Relaxed structures from a DFT study of Zn on Al's site near the interface of amorphous Al2O3 on amorphous InGaZnO4

They can include metastable forms and reference structures, such as a clean host or a free molecule. Learned potentials proposed many of the starting structures, and made any amorphous part.

A periodic cell (Al103Ga40In40O316Zn41, charge +1), relaxed in HSE06:
540
Lattice="11 11 0 -11 11 0 0 0 25.6374" pbc="T T T"
O -3.419 9.473 0.209
O 7.573 9.456 0.223
O 0.254 9.898 0.202
O 0.264 20.906 0.231
Ga -2.693 3.759 0.307
Ga -2.693 14.744 0.29
In 2.589 3.961 0.482
In 2.586 14.96 0.491
O -5.294 7.201 0.645
O 5.696 7.189 0.632
Zn -4.075 11.239 0.658
Zn 6.915 11.219 0.669
Zn -7.443 11.557 0.679
Zn 3.52 11.557 0.665
In -1.592 9.075 1.035
In -1.595 20.074 1.047
Ga -5.31 5.314 1.068
O -2.013 5.332 1.082
In -0.043 6.137 1.132
In -7.416 7.526 1.064
In 3.577 7.525 1.053
O 1.393 7.714 1.097
Ga -5.312 16.31 1.055
O -2.015 16.321 1.056
In -0.043 17.126 1.145
O 1.394 18.707 1.119
O -5.159 14.233 1.161
O 5.83 14.219 1.172
O 3.837 5.403 1.288
O 3.839 16.404 1.283
O -1.909 2.689 1.612
Zn 0.001 2.897 1.617
O -7.664 9.826 1.595
O 3.335 9.819 1.58
O -7.932 13.222 1.639
O 3.047 13.216 1.639
O -1.921 13.683 1.61
Zn -0.007 13.876 1.604
O 0.39 0.964 1.726
O 0.376 11.941 1.706
Zn -9.54 9.644 1.822
Zn 1.454 9.652 1.796
O 0.929 4.492 2.173
O 0.918 15.467 2.18
O -5.183 11.305 2.324
O 5.823 11.292 2.345
O -1.328 7.541 2.507
O -2.204 10.568 2.47
O 8.796 10.571 2.48
O -1.352 18.53 2.512
Ga -5.192 13.126 2.561
Ga 5.812 13.115 2.572
O -4.611 16.582 2.843
O -4.617 5.568 2.853
Zn -2.548 5.814 2.932
Zn -2.56 16.795 2.904
O -6.707 7.712 3.064
O 4.303 7.715 3.064
Ga -0.64 11.294 3.077
Ga 10.363 11.298 3.078
Ga -8.149 13.038 3.436
Ga 2.854 13.037 3.44
Zn -2.142 2.868 3.515
O 0.416 9.735 3.474
In -6.746 9.892 3.477
In 4.269 9.893 3.46
Zn -2.141 13.873 3.516
O 0.4 20.728 3.482
O 1.086 6.73 3.713
O 1.059 17.713 3.697
O -3.841 13.083 3.817
O 7.163 13.077 3.825
Ga -0.237 7.988 3.933
O -6.394 13.689 3.88
O 4.61 13.684 3.886
Ga -0.259 18.973 3.939
Ga 1.368 4.89 3.96
Zn -5.994 15.696 3.958
Zn 4.997 15.693 3.98
Ga 1.345 15.874 3.966
In -3.631 10.929 4.114
In 7.374 10.923 4.137
O 2.916 11.369 4.142
O -8.095 11.376 4.161
Zn 2.881 18.114 4.245
O 1.635 3.028 4.341
O -1.671 4.554 4.261
Zn 2.902 7.136 4.272
In -4.98 7.347 4.256
In 6.021 7.349 4.28
O -1.696 15.572 4.251
O -4.983 9.406 4.41
O 6.016 9.407 4.43
O 1.642 14.014 4.364
O -0.885 1.463 4.484
O -0.887 12.466 4.474
O 3.228 5.196 4.567
O 3.209 16.184 4.564
O -3.095 6.915 4.96
Zn -9.414 10.193 5.034
Zn 1.605 10.196 5.023
O -3.112 17.933 5.023
O -8.055 8.838 5.093
O 2.98 8.858 5.117
O -2.258 10.097 5.479
O 8.734 10.092 5.513
Ga -5.27 13.447 5.495
Ga 5.728 13.433 5.504
O 6.179 15.244 5.539
O -4.824 15.254 5.521
Zn 0.153 2.976 5.654
O -0.368 8.147 5.726
Zn 0.142 13.959 5.671
O -0.384 19.129 5.727
O 0.887 4.937 5.902
In -2.734 5.035 5.938
O -4.418 11.91 5.936
O 0.858 15.926 5.893
In -2.738 16.04 5.948
O 6.62 11.923 5.964
O -5.95 6.859 6.082
O 5.05 6.866 6.119
In 2.829 4.097 6.389
In 2.791 15.064 6.384
In -2.352 8.249 6.518
In -1.238 11.554 6.483
In 9.771 11.554 6.479
O -6.822 13.398 6.596
O 4.165 13.36 6.59
In -2.347 19.254 6.572
Zn 0.302 6.586 6.703
O -10.194 10.764 6.727
O 0.816 10.766 6.714
Zn 0.283 17.572 6.712
In -7.136 8.326 6.884
In 3.901 8.357 6.917
O -1.251 13.615 7.039
O -1.204 2.609 7.063
Zn -8.201 11.979 7.06
Zn 2.767 11.971 7.085
O 1.55 2.561 7.158
O -6.878 10.435 7.244
O 1.51 13.547 7.181
Zn -5.36 5.409 7.335
O -1.6 6.349 7.333
O 4.195 10.447 7.284
Zn -5.345 16.419 7.359
O -1.602 17.343 7.375
O 1.756 7.754 7.59
O 1.716 18.736 7.607
In -4.61 10.849 7.652
In 6.408 10.873 7.694
O -3.507 4.437 7.774
O -3.938 8.831 7.75
O 7.084 8.87 7.835
O -3.549 15.454 7.773
Ga 0.823 9.349 7.915
Ga 0.834 20.357 7.94
O 3.999 15.525 8.013
O 4.005 4.541 8.069
O -2.549 11.441 8.157
O 8.475 11.472 8.18
In -2.901 13.574 8.518
In 8.125 13.598 8.53
Ga -6.577 13.745 8.584
Ga 4.437 13.741 8.556
In 0.289 3.013 8.748
O -0.845 9.123 8.696
O 6.115 12.932 8.682
O -4.904 12.958 8.685
O -0.854 20.115 8.662
In 0.236 14.029 8.792
Zn -2.442 5.58 8.982
O -6.817 8.35 8.953
O 4.241 8.396 9.021
Zn -2.432 16.535 9.008
Ga -7.113 10.249 9.139
O -7.663 12.215 9.107
O 3.346 12.207 9.105
O -5.051 6.106 9.207
O 5.954 6.163 9.245
Ga 3.93 10.3 9.173
O 2.017 9.824 9.322
O -9.009 9.815 9.372
O -1.462 3.869 9.634
Zn 2.335 7.739 9.557
In -4.713 8.15 9.564
O -0.041 12.127 9.588
O -1.559 14.81 9.639
Zn 2.269 18.594 9.551
O 0.01 1.169 9.655
In 6.327 8.188 9.663
O -5.31 10.447 9.675
O 5.723 10.455 9.824
In -1.616 10.912 10.013
In 9.392 11.003 10.013
O 1.65 14.909 9.999
O 1.617 3.882 10.082
Zn 1.672 11.545 10.124
Ga -1 18.95 10.135
O -2.611 7.057 10.23
Ga -0.993 7.95 10.182
Zn -9.271 11.559 10.178
O -2.649 18.084 10.236
Ga 4.734 5.326 10.297
O 0.573 7.053 10.338
Ga 4.705 16.31 10.289
O -6.502 14.475 10.431
O 4.506 14.451 10.37
O 0.488 17.953 10.407
Zn -4.858 12.212 10.555
Zn 6.192 12.322 10.607
O -2.901 12.482 10.596
O 8.157 12.631 10.622
O 3.252 6.468 10.73
O 3.237 17.438 10.728
Ga 2.866 3.084 11.249
Ga 2.851 14.027 11.164
O -1.219 20.429 11.313
In 1.35 5.499 11.442
O -1.201 9.374 11.389
In -1.675 3.114 11.644
O -5.054 8.427 11.628
In 1.154 16.322 11.591
O 2.199 12.406 11.72
In -1.791 13.815 11.725
O -8.795 12.476 11.781
Ga -6.706 7.546 11.914
O 5.908 8.513 11.941
O 3.378 9.318 11.897
O -7.542 9.37 11.915
O -5.565 5.898 11.979
O 5.468 5.943 11.988
Zn -3.547 6.399 11.981
Ga 4.263 7.529 12.007
Zn -3.407 17.246 11.966
O -5.654 12.067 12.278
O 5.252 12.298 12.276
O -0.048 14.66 12.259
O -2.934 4.571 12.396
Zn -5.747 10.139 12.435
Zn 4.942 10.392 12.433
O -2.885 15.477 12.393
O -0.133 4.46 12.46
O 2.767 15.237 12.509
O 2.775 4.362 12.572
O -0.795 1.48 12.811
O -0.878 12.05 12.807
Ga 0.946 12.224 13.045
Ga -1.167 19.889 13.077
Ga 1.027 1.248 13.15
Ga -1.136 8.851 13.19
O -2.68 18.754 13.186
O -2.674 7.728 13.265
Ga 2.232 8.974 13.339
Ga -8.667 9.072 13.341
Zn 4.223 16.046 13.339
Zn 4.434 4.884 13.361
O 0.543 8.022 13.436
O 0.574 19.247 13.435
O 3.294 7.285 13.544
O 3.342 18.284 13.473
Ga 6.724 8.478 13.723
Ga -5.033 12.961 13.713
Ga 5.872 13.169 13.737
O 0.581 16.586 13.655
O -3.195 13.133 13.823
O 1.459 10.643 13.867
O 7.705 13.26 13.868
O 6.259 10.218 14.035
O -9.495 10.704 13.954
O -5.117 14.775 14.002
Al 0.076 14.953 14.046
Al 0.024 3.939 14.081
Al -3.189 4.1 14.065
Al -3.218 15.006 14.058
O 5.838 15.016 14.123
O -4.686 10.037 14.19
O 1.017 13.476 14.341
O 1.07 2.587 14.375
Ga -3.904 8.4 14.416
O 9.504 9.982 14.504
O -1.513 9.829 14.713
Al 0.641 17.948 14.673
In -1.683 11.993 14.801
In 9.244 12.099 14.751
O -1.538 14.77 14.836
O -1.538 3.783 14.887
O -3.494 16.553 15.008
O -3.472 5.555 15.108
O -7.923 9.146 15.124
O 3.173 9.252 15.06
Zn 0.675 7.235 15.235
O 5.78 7.635 15.178
O 0.919 4.999 15.274
O 4.245 5.687 15.29
Al -7.332 7.425 15.29
O -5.346 7.425 15.279
Al 3.817 7.574 15.325
O 4.04 16.601 15.332
O -5.659 12.4 15.408
O 5.294 12.474 15.379
Al -5.22 5.375 15.547
Al 1.955 10.411 15.586
Al 6.191 10.956 15.633
O -0.83 18.241 15.582
Al -9.067 10.361 15.707
Al -4.815 10.87 15.756
Al -5.088 16.648 15.812
O 1.976 17.751 15.763
O 3.075 3.392 15.895
O 3.048 14.342 15.888
Al -1.205 19.989 15.966
Al 1.421 2.454 16.139
Al 2.722 5.113 16.081
O 2.297 6.909 16.119
O -0.97 7.26 16.14
Al 1.401 13.47 16.096
O 0.667 15.226 16.103
Al 2.428 16.001 16.101
Al -2.387 17.494 16.095
O -3.131 8.303 16.213
O 7.828 11.305 16.209
O 8.175 8.282 16.338
Al -1.259 9.013 16.339
O 0.532 9.586 16.333
O -3.155 11.25 16.269
O -8.74 11.949 16.309
O 2.237 11.937 16.32
O -0.505 1.827 16.4
O 0.538 4.178 16.418
Al -2.539 6.466 16.361
Al -6.384 13.719 16.434
O 0.406 20.649 16.404
O -0.461 12.832 16.469
Al 4.551 13.707 16.479
Al -1.34 3.425 16.748
Al -1.152 14.55 16.65
O -5.549 9.703 16.835
O 5.566 9.798 16.773
O -5.23 15.078 16.782
O 5.694 15.058 16.817
Al 6.483 8.224 16.929
Al -4.783 8.027 17.019
O -2.912 13.771 17.233
O -2.049 16.108 17.186
O -2.108 5 17.291
O 4.23 7.692 17.346
O 7.982 13.743 17.301
O -4.249 17.383 17.309
O -4.198 6.303 17.433
O -6.94 7.616 17.364
Al -3.684 15.279 17.628
Al -3.796 4.298 17.7
O -8.334 10.111 17.677
O 2.776 10.122 17.736
Al -3.102 12.132 17.794
Al 7.88 12.073 17.806
O 2.596 5.157 17.862
Al -6.871 9.297 17.9
Al 4.28 9.351 17.881
O -6.718 12.896 17.941
O 2.525 16.176 17.87
Al 1.045 9.567 18.036
O 4.29 12.858 17.973
O 1.518 2.523 18.067
Al 2.761 6.906 18.146
O 1.541 13.533 18.073
Al 0.932 20.54 18.121
Al -8.378 12.006 18.17
Al 2.629 12.003 18.168
O -0.922 9.106 18.362
Al 2.758 17.831 18.354
O -0.713 3.413 18.531
O 1.342 7.927 18.524
O -0.671 14.486 18.497
Al 1.198 4.283 18.61
O -4.526 11.505 18.64
Al -0.113 12.766 18.641
O 1.398 18.908 18.563
Al -0.113 1.744 18.747
O -4.335 8.416 18.745
O 6.757 8.488 18.71
O 6.479 11.482 18.694
Al 1.159 15.269 18.65
O -0.783 20.059 18.672
O 0.856 11.158 18.81
O -1.679 11.808 18.769
O 9.327 11.757 18.767
O 0.121 5.677 18.863
O -10.126 11.177 18.87
O 0.132 16.712 18.916
Al -3.779 17.775 19.132
Al -1.542 4.978 19.196
Al -3.788 6.74 19.218
Al -0.299 7.375 19.188
Al -1.531 16.019 19.216
O -2.044 6.799 19.261
O -3.526 15.719 19.324
O -2.045 17.8 19.316
Al -0.289 18.399 19.304
O -3.563 4.698 19.41
Al -5.888 12.481 19.48
Al 5.106 12.462 19.524
Al -1.524 10.273 19.612
O -6.48 9.335 19.658
O 4.578 9.351 19.657
Al 9.481 10.269 19.713
Al -4.639 9.932 19.791
Al 6.393 9.931 19.84
O 3.438 6.765 19.851
O -7.662 11.842 19.891
O 3.313 11.847 19.927
O 3.477 17.701 19.967
O 1.892 4.207 20.313
O 5.941 6.366 20.3
O -5.044 6.361 20.417
O 0.458 12.878 20.438
O -5.025 13.79 20.439
O 1.891 15.209 20.35
O 0.466 1.887 20.496
O -3.006 10.113 20.469
O 5.967 13.764 20.487
O 7.994 10.161 20.555
Al 4.834 7.739 20.693
Al 0.984 11.162 20.697
Al -6.154 7.74 20.761
O 2.062 9.717 20.828
Al -10.022 11.169 20.769
Al -4.857 15.614 20.77
Al 6.144 15.586 20.837
O -1.244 4.694 20.933
O 0.079 7.466 20.927
O -8.945 9.728 20.873
O -5.424 11.339 20.881
O 5.561 11.323 20.925
O -1.232 15.686 20.948
Al 2.948 5.488 20.961
O -0.546 10.311 21.029
Al -7.255 10.438 20.975
Al 3.749 10.422 20.974
O 0.109 18.443 21.027
Al 2.953 16.442 21.078
O -0.564 21.38 21.137
Al 1.317 3.007 21.483
O 6.215 8.736 21.45
O -4.812 8.783 21.459
Al 1.301 13.966 21.473
O 4.362 4.582 21.598
Al 1.645 8.14 21.718
O 4.373 15.54 21.666
Al 0.038 5.782 21.768
Al 6.599 12.63 21.843
Al -4.413 12.664 21.809
Al 0.063 16.748 21.822
Al 1.657 19.145 21.796
O -7.387 8.238 22.015
O 3.62 8.22 21.974
O 1.811 6.272 22.071
Al -3.414 9.616 22.118
Al 7.581 9.586 22.172
O -2.75 13.338 22.232
O 1.833 17.257 22.165
O -3.815 4.828 22.337
O 8.26 13.327 22.262
O -3.824 15.853 22.284
Al -2.127 4.187 22.394
Al -2.146 15.184 22.385
O 0.989 11.423 22.509
O 2.682 13.42 22.509
O -8.304 13.457 22.506
O 0.435 3.982 22.621
O -9.985 11.441 22.573
O 0.452 14.959 22.628
Al -0.401 10.207 22.835
O -7.131 10.934 22.763
O 3.846 10.895 22.775
Al 4.135 14.325 22.93
Al -6.858 14.392 22.9
Al -0.395 21.229 22.912
O -1.948 9.068 22.963
O 9.059 9.06 23.016
O -4.004 11.106 22.993
O 6.985 11.081 23.028
O -1.215 5.943 23.058
O -5.397 13.407 23.112
O 5.599 13.355 23.147
O -1.209 16.916 23.097
O 0.746 8.812 23.236
Al 2.446 11.819 23.299
Al -8.52 11.86 23.326
O 0.758 19.832 23.287
O 5.027 6.433 23.598
O -5.96 6.454 23.609
Al -6.846 7.917 23.64
Al 4.15 7.903 23.606
Al -4.418 5.756 23.725
Al -1.716 7.459 23.744
Al -5.642 10.838 23.73
Al 5.34 10.828 23.74
Al -4.423 16.753 23.698
Al -2.31 12.708 23.847
Al -1.711 18.441 23.768
Al 8.704 12.724 23.882
O -1.018 11.513 24.144
O -1.683 3.544 24.2
O -3.411 7.163 24.185
O -5.629 9.134 24.24
O 5.369 9.115 24.226
O 9.991 11.529 24.197
O -1.695 14.529 24.179
O -3.416 18.151 24.18
Al 0.107 3.927 24.316
Al 0.092 14.917 24.315
O 2.833 8.049 24.74
O -6.937 14.49 24.669
O 4.06 14.459 24.689
O 2.837 19.058 24.768
Al 1.042 8.382 24.981
O -8.85 11.537 24.981
O 2.12 11.521 24.956
Al 5.71 13.625 25.035
Al -5.284 13.657 25.007
Al 1.045 19.387 25.019
O -4.3 4.621 25.122
O -4.304 15.604 25.086
O 1.006 5.13 25.203
O -0.734 7.653 25.209
Al -4.436 8.221 25.184
Al 6.559 8.21 25.179
O -5.803 11.821 25.211
O 5.189 11.793 25.237
O -3.497 12.954 25.166
O 7.501 12.956 25.186
O 0.999 16.11 25.214
O -0.729 18.651 25.234
O 0.578 2.57 25.328
O 0.545 13.55 25.317
Al 0.439 0.743 25.499
Al 0.409 11.729 25.472
